Q: What does HSEsol give for CrCu8 (I4/mmm)?
A: The N(E) within ~0.2 eV of E_F is 0.224 states/eV per atom, the spin polarisation near the Fermi level is -17.83 % and the maximum site-projected spin moment is 3.818 μ_B.

Task: estimate the hybrid DFT (HSE06) result for TiW3CN3 (Pmm2).
Answer: N(E) within ~0.2 eV of E_F 0.224 states/eV per atom

Q: What does HSE12s give for PtSi (P4/nmm)?
A: The N(E) within ~0.2 eV of E_F is 0.107 states/eV per atom.

Task: estimate the DFT (LDA) result for CaAl (P63/mmc) (remark: doubtful).
Answer: N(E) within ~0.2 eV of E_F 0.618 states/eV per atom

Task: estimate the LDA (VWN) result for Pt2Cu3 (R-3m, no. 166).
Answer: N(E) within ~0.2 eV of E_F 0.376 states/eV per atom

Q: What does DFT (LDA) give for Ru7Cu (Cmm2, no. 35)?
A: The N(E) within ~0.2 eV of E_F is 0.979 states/eV per atom.

Q: What does DFT (r2SCAN) give for WPt2 (Immm, no. 71) (-0.75% uniaxial deformation along [100])?
A: The N(E) within ~0.2 eV of E_F is 0.532 states/eV per atom, the average Fermi velocity is 5.916 10⁵ m/s, the energy relative to the unstrained structure is 1.011 meV/atom and the longitudinal stress in uniaxial tension (+) or compression (−) is -2.991 GPa.

Q: What does TM give for ScPdCuSn (F-43m, no. 216)?
A: The N(E) within ~0.2 eV of E_F is 0.356 states/eV per atom and the average Fermi velocity is 5.276 10⁵ m/s.